Calculated properties

alpha-terbium metaborate by r²SCAN → formation enthalpy -2.98 eV per atom
orthorhombic ordered BaTe0.5Se2.5 [Pmmn] by HSE → calculated minimum direct band gap 1.96 eV, calculated Eg (with SOC) 1.92 eV
tetragonal RaTiO3 [P4mm] by r²SCAN+rVV10 → formation enthalpy -3.37 eV per atom
cubic Ba2Ta2O7 [Fd-3m] by r²SCAN → mean atomic volume 14.7 Å³/atom
Co4B6O13 [I-43m] by HSE → site magnetic moment (max.) 2.53 Bohr magnetons, saturation magnetization 0.00 T, FM stabilisation energy against the most favourable competing order -13.3 meV per magnetic atom
orthorhombic ScW3B4 [Amm2], (013) face by r²SCAN → E_surf 2.85 J/m^2
triclinic Cs2MoTeF12 [P1] by G0W0 with spin-orbit coupling → calculated electronic band gap 5.41 eV
monoclinic La18ThTa4PoO42 [Cm], spin-unpolarized by r²SCANh → formation enthalpy -3.53 eV per atom
rhombohedral Zn3Al4O9 [R3m] by HSE → mean atomic volume 10.0 Å³/atom
Hf4MoC5 [I4/m] by r²SCAN → bulk modulus B 265 GPa
monoclinic Mg4Ta6GeC8 [P2/m] by r²SCAN → mean atomic volume 13.2 Å³/atom
tetragonal YZr5N8 [I-4], V_N⁰ center by r²SCAN → change in net magnetic moment per vacancy 0.00 Bohr magnetons